crystal; space group; system; functional; volume [Å³/atom]
HfSi5N8; I-4; +2% biaxial strain in the (001) plane; PBEsol; 10.7
WGeO₄; Pnna, #52; (001) biaxial strain, ε = +1%; PET-MAD-S 1.6 (machine-learned potential); 13.3
Ga₄SnSb₂Te; Fmm2, #42; I-42m ordering; PET-MAD-S 1.6 (machine-learned potential); 29.5
NbSeSH; R3m, #160; uniaxial strain ∥ [11-20]: -3%; HSE06+D3; 15.3
Ni₂AuSn₄; R-3m, #166; external pressure of 2.5 GPa; r2SCAN; 19.3
CuSbTe2; Amm2; -; r2SCAN; 25.4
ordered MnGa₀.₂₅Al₀.₇₅; Pmmm, #47; AFM, alternating (010) planes; r2SCAN; 14.2
BaAl₂Ga₂O₇; P6₃/m, #176; external pressure of 4.5 GPa; r2SCAN; 11.9